First-principles data

crystal, space group, system, method, result
(010)-oriented SnSi2O5 surface, "P21/c, no. 14", -, r²SCAN, ionization potential (IP) 5.34 eV
Re3ScN6, "Cm, no. 8", -, r²SCAN, mass per unit volume 9.91 g/cm^3; formation energy ΔEcp relative to the most competing phases 246 meV per atom; E_coh 5.93 eV per atom
YbHg2In, Fm-3m, -, r2SCAN+rVV10, E_f -0.49 eV per atom
Mn3GeAs2, P63/mmc, -, r²SCAN, net magnetization 1.74 μ_B/atom
RhNaCs2Cl4, "P4/mmm, no. 123", -, HSEsol, net magnetization 0.00 μ_B/atom
AuGe16F31, P1, -, r2SCAN+D4, bulk modulus 16 GPa
Al8Mg8LaSr2CsN16, "I4/m, no. 87", -, r²SCAN, E_f -1.21 eV per atom
Na2TeO4 (sodium tellurate(VI)), "Pbcn, no. 60", (101) surface plane, r²SCAN, surface energy per unit area 0.71 J m⁻²
SnGeTeS, R3m, -, r2SCAN+rVV10, elastic shear modulus 24 GPa; modulus of elasticity in tension 59 GPa
Al3CuSr, "I4mm, no. 107", -, r²SCAN, cell volume per atom 20.2 Å³ per atom
Y2O2(CO3), Cmcm, -, HSE06, calculated energy gap 6.03 eV
NiMg3O4, "Cm, no. 8", -, r2SCANh, calculated energy gap 3.19 eV
TaAlCa2O6, "P21/c, no. 14", -, "r2SCAN, of the electrons alone, at long wavelengths", Δn 0.014; refraction index 2.000
Pb3Pd5, "P2/c, no. 13", neutral vacant Pd site, r²SCAN, change in net spin moment caused by a single vacancy 0.00 μ_B
Mg2GeTe4, "Fd-3m, no. 227", -, r2SCAN+rVV10, bulk modulus 46 GPa
KNaMgSnSe4, P422, -, r2SCAN+rVV10, E_f -1.10 eV per atom
CrGa3Zn8O8N4, "P1, no. 1", -, r²SCAN, net magnetization 0.00 μ_B/atom
K3Er2P3O12, "C2/c, no. 15", H interstitial, "the study of a defect (r2SCAN, against HSE06's band edges)", ΔHf of the defect at EF = E_VBM + Eg/2 in its most favorable growth limit 1.53 eV
(0001)-oriented rhombohedral indium sesquioxide surface, -, -, r²SCAN, surface energy per unit area 1.36 J m⁻²
Y4Ni3Si, Pmm2, -, r²SCAN, E_f -0.51 eV per atom
Ir6Y2B, "Fm-3m, no. 225", -, r²SCAN, cell volume per atom 15.3 Å³ per atom
Ta2Si3N6, R-3m, -, r²SCAN, mass per unit volume 7.88 g/cm^3; formation energy ΔEcp relative to the most competing phases 265 meV per atom; E_coh 6.38 eV per atom
Al2In2Zn2AgLi3S10, "P1, no. 1", -, r2SCAN+rVV10, elastic shear modulus 22 GPa; modulus of elasticity in tension 58 GPa
Sn4AgCs3, "P-4m2, no. 115", -, r2SCAN+rVV10, calculated direct band gap 0.68 eV